DFT results

Formula; Space group; Functional; Remark; Alloy formation enthalpy from the Fm-3m parent compounds Ba2TaNbO6 and Sr2TaNbO6 [meV per atom]
cubic NbTaSrBaO6; F-43m; DFT-LDA; doubtful: the cell and its end members may not have kept one structure; 2.918